Calculated properties

## PbCdGeO4 [Pmc21], (100)-plane biaxial strain: -0.8%
MACE-MPA-0 (machine-learned potential) results
V/N: 15 Å3/atom

## VCa2N3 [C2/c]
r2SCAN results
remark: without LO-TO splitting
highest optical phonon frequency at Γ: 779 cm-1

## Bi2SrBaS5 [Cm]
PBEsol results
me*: 0.35 m_0

## InBaN [P4/nmm]
WC results
density of states within about 0.2 eV of the Fermi energy: 0.277 states/eV per atom
G_VRH: 28.56 GPa
E_VRH: 72.92 GPa
elastic stiffness c11: 83.82 GPa
elastic stiffness c12: 30.88 GPa
elastic stiffness c13: 32.97 GPa

## PdTa [P4/nmm]
r2SCAN results
ΔEf: -0.4 eV atom⁻¹

## LiCu3 [Pm-3m]
r2SCAN results
unit cell dimension a: 3.586 angstrom
ρ: 7.114 g/cc
⟨dNN⟩: 2.536 angstrom
mean separation ⟨d⟩ between copper and its 12 closest neighbors: 2.536 angstrom

## TiSiO4 [Cmmm]
r2SCAN results
bulk elastic modulus: 269 GPa

## Ta7Ir [Pm-3]
PBEsol results
calculated Eg: 0.0 eV

## In7PAs6 [R3m]
SevenNet-0+D3(BJ) (machine-learned potential) results
remark: without LO-TO splitting
highest optical phonon frequency at Γ: 314 cm-1

## ScMnCo4 [F-43m]
GAM results
magnetic moment per atom: 1.6 μ_B/atom

## Na4RaP2 [R-3m], -3% uniaxial strain along [1-100], other dimensions held
HSE06 results
remark: without LO-TO splitting
highest optical phonon frequency at Γ: 264 cm-1

## PtV3Hf2 [R-3m], uniaxial strain ∥ [0001]: +0.75%
PET-OMAD-S (machine-learned potential) results
lowest zone-center optical phonon frequency (negative if imaginary): 106.3 cm-1

## InPd [R-3m]
r2SCAN+SOC results
density of states within about 0.2 eV of the Fermi energy: 0.378 states/eV per atom
average Fermi velocity: 8.617 10⁵ m/s
direction-averaged Drude plasma frequency: 7.114 eV
intraband plasma frequency ωp (E ∥ ab): 6.361 eV
intraband plasma energy for polarisation parallel to the c axis: 8.420 eV
directionally averaged resistivity–mean free path product: 10.15 10⁻¹⁶ Ω m²

## ScLiSe2 [P-3m1]
PBEsol results
elastic stiffness c13: 17.13 GPa
elastic stiffness c33: 87.12 GPa
elastic stiffness c44: 28.06 GPa
ν_VRH: 0.215
longitudinal sound velocity vl (polycrystalline): 4.652 km s⁻¹
transverse acoustic velocity vT in polycrystalline form: 2.803 km s⁻¹

## CaPdF6 [R-3]
PET-OMAD-S (machine-learned potential) results
remark: without LO-TO splitting
highest optical phonon frequency at Γ: 578 cm-1

## Ca2Sc3GaTe8 [Pm]
r2SCAN results
remark: doubtful
average ε∞: 8.398
static refractive index n(0) averaged over directions: 2.898